Relaxed structures from a DFT study of the aqueous cleavage of the Si-N bond of Si(CH2SiH3)(OH)2-NHSiH3 (a cluster model of SiCN) by H3PO4 with H3O⁺; 3 further explicit waters, its parts already together

They can include metastable forms and fragments. Learned potentials proposed many of the starting structures.

The reactants' complex (1 C, 23 H, 1 N, 10 O, 1 P and 3 Si atoms, charge +1, singlet), relaxed in B3LYP-D4 in a continuum of water:
39
pbc="F F F"
O 0.387 0.078 -1.252
Si 1.104 0.546 0.136
O 1.71 -0.663 1.033
C 2.384 1.811 -0.194
Si 3.715 1.372 -1.452
N -0.251 1.269 1.147
Si 0.099 2.1 2.733
O -1.966 -1.246 -1.193
P -2.849 -0.884 -0.01
O -3.631 0.457 -0.327
O -4.024 -1.944 0.164
O -2.131 -0.806 1.312
O 1.519 -2.322 -2.303
O -0.429 -3.265 -0.919
O -0.117 -2.578 1.566
O -2.027 2.565 -0.682
H -0.494 -0.388 -1.26
H 1.129 -1.424 1.296
H 2.892 2.056 0.756
H 1.883 2.732 -0.541
H 3.114 1.155 -2.792
H 4.701 2.477 -1.544
H 4.425 0.133 -1.046
H -0.94 0.489 1.331
H 0.861 1.137 3.548
H 0.882 3.307 2.41
H -1.215 2.422 3.32
H -1.112 -2.51 -1.09
H -3.05 1.256 -0.496
H -4.524 -2.141 -0.647
H 2.413 -2.483 -1.961
H -0.802 1.911 0.53
H 1.325 -1.383 -2.096
H -0.222 -3.158 0.068
H 0.407 -2.986 -1.445
H -0.927 -2.002 1.622
H -0.123 -3.166 2.337
H -2.436 3.421 -0.477
H -1.68 2.655 -1.585

The products' complex (1 C, 23 H, 1 N, 10 O, 1 P and 3 Si atoms, charge +1, singlet), relaxed in B3LYP-D4 in a continuum of water:
39
pbc="F F F"
O 0.798 2.338 -1.339
Si 0.702 1.443 0.025
O -0.651 1.823 0.887
C 2.282 1.536 0.947
Si 3.744 0.624 0.196
N -0.96 -2.705 1.869
Si 0.267 -1.733 2.81
O 0.431 -0.156 -0.372
P -0.289 -1.097 -1.413
O 0.584 -1.169 -2.696
O -1.614 -0.364 -1.831
O -0.501 -2.444 -0.826
O 1.886 0.894 -3.465
O -1.417 2.316 -2.808
O -3.545 -1.536 2.047
O -2.977 0.421 0.157
H -0.032 2.439 -1.894
H -0.758 2.724 1.23
H 2.122 1.139 1.964
H 2.554 2.601 1.057
H 4.969 0.882 0.995
H 3.989 1.074 -1.198
H 3.492 -0.838 0.18
H -0.947 -3.704 2.111
H -0.152 -0.329 2.676
H 0.185 -2.214 4.202
H 1.576 -2.008 2.192
H -1.937 -2.362 2.022
H 1.097 -0.336 -3.02
H -0.793 -2.64 0.828
H -2.239 -0.114 -1.036
H 2.839 0.73 -3.378
H 1.673 1.547 -2.761
H -1.234 2.435 -3.753
H -1.594 1.36 -2.699
H -4.287 -2.112 1.799
H -3.192 -0.275 0.823
H -2.275 0.97 0.566
H -3.797 -1.159 2.906

An intermediate (1 C, 23 H, 1 N, 10 O, 1 P and 3 Si atoms, charge +1, singlet), relaxed in B3LYP-D4 in a continuum of water:
39
pbc="F F F"
O 0 -1.027 -0.071
Si 0.999 0.076 0.697
O 0.33 1.368 1.536
C 2.834 -0.245 0.772
Si 3.565 -1.163 -0.69
N 0.595 -0.985 2.362
Si 0.644 -2.787 2.255
O -0.359 2.707 -2.05
P 0.461 1.376 -2.119
O 1.552 1.795 -3.185
O -0.362 0.191 -2.546
O 1.188 1.117 -0.794
O -2.687 -1.129 0.299
O -2.484 1.428 1.548
O -2.697 2.492 -0.878
O -2.857 0.133 -1.933
H -0.133 -0.871 -1.03
H -1.509 1.403 1.666
H 3.332 0.741 0.796
H 3.135 -0.771 1.692
H 2.884 -2.464 -0.919
H 3.457 -0.368 -1.941
H 5.006 -1.443 -0.452
H 1.224 -0.647 3.1
H 1.752 -3.165 1.36
H 0.886 -3.307 3.62
H -0.664 -3.24 1.751
H 0.42 2.215 1.072
H 2.306 1.183 -3.257
H -1.885 0.102 -2.255
H -0.34 -0.695 2.677
H -3.091 -1.997 0.452
H -1.706 -1.262 0.299
H -2.711 0.512 1.286
H -2.65 2.209 0.085
H -1.252 2.661 -1.579
H -3.337 3.218 -0.943
H -2.961 1.086 -1.596
H -2.882 -0.447 -1.086

The reactants' complex (1 C, 23 H, 1 N, 10 O, 1 P and 3 Si atoms, charge +1, singlet), relaxed in B3LYP-D4 in a continuum of water:
39
pbc="F F F"
O 0.853 -0.959 -0.951
Si 1.746 -0.404 0.303
O 2.25 -1.541 1.335
C 3.13 0.632 -0.296
Si 2.775 2.122 -1.389
N 0.56 0.628 1.27
Si 1.125 1.662 2.665
O -1.743 -1.941 -0.52
P -2.471 -1.294 0.708
O -3.099 0.059 0.245
O -3.705 -2.189 1.115
O -1.54 -1.198 1.866
O -0.547 0.553 -2.85
O -2.466 -1.375 -2.865
O 0.39 -3.04 2.454
O -1.334 1.771 -0.559
H 0.011 -1.44 -0.786
H 1.592 -2.147 1.794
H 3.812 -0.036 -0.853
H 3.698 0.979 0.585
H 2.301 1.685 -2.725
H 1.733 2.983 -0.776
H 4.014 2.921 -1.558
H -0.171 -0.033 1.635
H 1.769 0.746 3.623
H 2.072 2.641 2.102
H -0.085 2.3 3.215
H -2.117 -1.734 -1.475
H -2.439 0.77 -0.078
H -4.381 -2.33 0.428
H 0.129 0.029 -2.368
H 0.001 1.215 0.605
H -0.088 0.961 -3.601
H -3.361 -1.004 -2.919
H -1.85 -0.618 -3.029
H -0.387 -2.448 2.314
H 0.476 -3.13 3.416
H -1.588 2.705 -0.607
H -1.064 1.499 -1.473
